First-principles data

Al2SbAs (P-4m2), Nb dopant on an Al site (NbAl), chemically ordered alloy
functional: r2SCAN+rVV10
remark: the spin is unsure
unpaired-electron count n_unp at a net charge of +1: 1
unpaired-electron count n_unp at a net charge of 0: 2
Nb local moment for q = +1 (PAW sphere): 0.78 μB
Nb local moment for q = 0 (PAW sphere): 1.40 μB

Si2CN4 (Aea2), Mn on Si's site
functional: DFT (r2SCAN)
unpaired-electron count n_unp at a net charge of +1: 2
unpaired-electron count n_unp at a net charge of 0: 3
unpaired-electron count n_unp at a net charge of -1: 4
unpaired-electron count n_unp at a net charge of -2: 5
Mn local moment for q = +1 (PAW sphere): 1.82 μB
Mn local moment for q = 0 (PAW sphere): 2.74 μB

MgZn7Se8 (F-43m), Ir on Mg's site, an ordered alloy
functional: DFT (r2SCAN)
remark: the spin is unsure
unpaired-electron count n_unp at a net charge of +2: 1
unpaired-electron count n_unp at a net charge of 0: 3
unpaired-electron count n_unp at a net charge of -1: 2
Ir local moment for q = +2 (PAW sphere): 0.53 μB
Ir local moment for q = 0 (PAW sphere): 1.74 μB
Ir local moment for q = -1 (PAW sphere): 1.28 μB